Crystal  Space group  System  Method  Remark  Result
MoNi2Zn  P4/mmm  (110) surface, 7.4 Å film  DFT-LDA  -  computed bandgap 0.00 eV
InCuHfSeS2  P21/m  -  PET-OMat-S (machine-learned potential)  -  transverse sound velocity vt of the polycrystalline aggregate 1.754 km s⁻¹; Debye temperature from elastic constants 203.7 K
monoclinic YInSe3 (010) surface  P21/m  8.3-Å-thick slab  HSE06 hybrid DFT  -  surface formation energy 0.41 J/m2
trigonal ordered HfSe1.75Te0.25  P3m1  Cl_{Se} (site 2 of 7), 4.76% Cl doping  r²SCAN+D3(BJ)  -  a-axis lattice constant 3.757 Å; cell parameter along the c axis 25.11 Å; mean distance between the dopant and its 3 nearest neighbours 2.678 Å; change in average atomic volume -0.628 %
tetragonal Co4PdSe8  I-4m2  -  r2SCAN meta-GGA  -  a-axis lattice constant 7.052 Å; cell parameter along the c axis 9.973 Å
rock-salt CrN  Fm-3m  Ge_{Cr}, substitution level 1/16  PBEsol+DMFT  not the ground state  largest lasting magnetic moment of any d shell in the paramagnetic regime 2.838 μ_B; maximum instantaneous local moment of a d shell 3.057 μ_B
NiCu3  C2/m  neutral He interstitial, 32-atom cell, Cu-rich  HSE06 hybrid DFT  doubtful: it includes the strain energy of another functional's geometry  energy of formation 4.24 eV
Ba5Au2O8  I4/mmm  -  PBEsol+D3(BJ)  -  computed bandgap 1.28 eV
monoclinic ordered PbS0.5Se0.25Te0.25  C2  Pb_{i}⁰, vs. pure elements, 32 atoms/cell  HSE06 hybrid DFT  doubtful: it includes the strain energy of another functional's geometry  energy of formation 1.96 eV
tetragonal MgTi2Ir2Co2Al  P-4m2  Cd_{Al}, substitution level 1/4  PET-OMat-S (machine-learned potential)  -  substitution energy 2.34 eV
monoclinic Nb3Ni5Sb5 (100) surface  C2  13.8-Å-thick slab  HISS+SOC  doubtful: it includes the strain energy of another functional's geometry  surface formation energy 1.83 J/m2
monoclinic LaNbO4  P21  V_{O}⁰ (site 1 of 4), vs. pure elements, 24 atoms/cell  r2SCAN meta-GGA  -  energy of formation 5.86 eV
CaAl2SiO6  Cc  Ni substituting for Al (6-fold site), 1 in 8  HISS  doubtful  computed maximum gap around the Fermi energy 3.184 eV
FeIr8  I4/mmm  -  MACE-MPA-0 (machine-learned potential)  -  cell volume per atom 14.2 Å^3/atom
HfPdSb  P-62m  -  r2SCAN meta-GGA  -  a-axis lattice constant 6.980 Å; cell parameter along the c axis 4.147 Å; ρ 11.58 g/cm³; average nearest-neighbor distance ⟨dNN⟩ 2.725 Å; avg. distance from Sb to its 9 NNs 2.828 Å
tetragonal Nb2Au (100) surface  P4/nmm  5.0-Å-thick slab  GGA-PBEsol  -  surface formation energy 2.29 J/m2